Calculated properties

Crystal & Space group & Case & Theory & Remark & Result \\
\hline
Zr$_{2}$Ag & I4/mmm & (001) slab, 6.0 Å film & PBEsol & - & vacuum work function 3.83 eV \\
Zr$_{2}$SnPtS$_{8}$ & C2/m & - & PBEsol & doubtful: it includes the strain energy of another functional's geometry & formation energy referenced to the Imma phases of ZrSnS$_{4}$ and ZrPtS$_{4}$ -9.097 meV/atom \\
GeSiO$_{4}$ & C2 & (001) slab, 19.0 Å film & HSE06@PBE & - & electron affinity (EA) 4.43 eV \\
Cu$_{2}$Ag$_{2}$SO & Cmm2 & - & PBE & doubtful: the cell and its end members may not have kept one structure & formation energy referenced to the P$\bar{4}$3m phases of Ag$_{4}$SO and Cu$_{4}$SO -18.48 meV/atom \\